Calculated properties

compound; symmetry; case; method; remark; result
kingstonite (Rh₃S₄); C2/m; DFT-r2SCAN optimised structure, c0 < a0 < b0; PBEsol + Boltzmann transport with a constant mean free path; not checked against measurements; "transverse Lorentz-force magnetoresistance Δρ/ρ (mean over three axes, B × MFP = 100 T nm) 0.92 %; transverse Lorentz-force magnetoresistance Δρ/ρ (mean over three axes, B × MFP = 1000 T nm) 31 %; longitudinal orbital MR ratio [ρ(B) − ρ(0)]/ρ(0) at Bℓ = 100 T nm, three-axis mean 0.51 %; longitudinal orbital MR ratio [ρ(B) − ρ(0)]/ρ(0) at Bℓ = 1000 T nm, three-axis mean 21 %"
YAl3N4; Cm; Ga on Al's site, an ordered alloy, on the 2a site with 4 N neighbours at a mean 1.96 Å, with the pure elements as reservoirs; hybrid DFT (HSE06); "a lower state may be missing; not checked against measurements"; "defect formation energy at mid-gap 1.68 eV; most stable charge state with the Fermi level at midgap 0.00 e; formation energy at the VBM for charge state 0 1.68 eV"
gas-phase B–Br bond cleavage in BBr⁻ yielding B⁻ + Br; -; -; ωB97M-V//ωB97X-D3(BJ); not checked against measurements; energy of dissociation at 0 K 4.19 eV
gas-phase reaction TiCl3(OEt) → TiHCl3 + MeCHO; -; -; ωB97M-V//PBE0-D3(BJ); not checked against measurements; "reaction enthalpy ΔHr at T = 298 K 244.3 kJ/mol; ΔG (298 K, 1 bar) 196 kJ/mol; ΔG (500 K, 1 bar) 160 kJ/mol; ΔG (700 K, 1 bar) 124 kJ/mol"
Al(CH₂CHCH₂)I* → AlI* + CH₂CHCH₂* on Al/Rh-terminated RhAl(110); -; -; r²SCAN+rVV10//rev-vdW-DF2; this method puts whole depositions too far uphill; surface reaction energy ΔE, each adsorbate in its own cell -0.26 eV
α-alumina; R3̄c; fluorine at the oxygen position (F_O), charge 0, spin 1/2, about C2 symmetry, nucleus: Al with 6 O at 1.86 to 1.99 Å, 3.51 Å from the atom with the most spin, mean of 2 alike; hybrid DFT (HSE06); this charge is never the stable one; "²⁷Al CQ 2.07 MHz; electric field gradient asymmetry parameter 0.33; Voronoi atomic spin population ρ 0.004 electrons; spin-up minus spin-down s occupation in the atom's PAW sphere 0.002 electrons; PAW-sphere p spin population of the atom 0.001 electrons"
aqueous peracetic acid oxidation of the Ge-Si bond in a Ge(OSiH₃)₃-SiH₃ cluster representing SiGe with a native oxide layer; -; 3 extra explicit H2O, [etchant] = 1 M, multistep oxidation pathway; ωB97M-V/C-PCM//B3LYP-D4; "this method missed its lab check; ωB97M-V's barriers for Ge and SiGe are far above those from measured etch rates"; "ΔG‡ at 25 °C (maximum rise in G from the reactants or any prior minimum) 59.6 kJ/mol; log10(k_Eyring/s⁻¹) per bond at 25 °C with 1 mol/L etchant 2.4"
reaction Ir(acac)(CO)2* → Ir(acac)(CO)* + CO* on Ir(111) precovered with 7.4 O per nm²; -; 1.61 nm² cell, acac: acetylacetonate; r²SCAN+rVV10//rev-vdW-DF2; the same calculation in rev-vdW-DF2 missed its lab check on clean surfaces' barriers; "apparent activation barrier, referenced to the gas-phase reactant -1.84 eV; ΔΔE_TS (covered − clean, each vs. gas phase) 1.37 eV"